First-principles data

We ran r²SCAN+rVV10 on wurtzite-type GaN containing Ge at 18.8% of cation sites and charge-balancing cation vacancies at 6.25% of cation sites (zero stress, one Ga36Ge9N48 SQS supercell, coherent switching path through the planar layered-hexagonal structure) and found that its volume per cation site at the transition state is 21.88 Å³, its c/a ratio at the transition state is 1.432 and its calculated energy band gap (at the transition state) is 1.56 eV.

When w-GaN:B with B at 4.17% of cation sites (biaxially strained (-1%) (0001) film, single Ga46B2N48 SQS, coherent polarization reversal through the layered hexagonal phase) is calculated with r²SCAN+rVV10, the volume per cation site at the transition state is 22.17 Å³, the c/a ratio at the transition state is 1.687 and the calculated energy band gap (at the transition state) is 2.71 eV.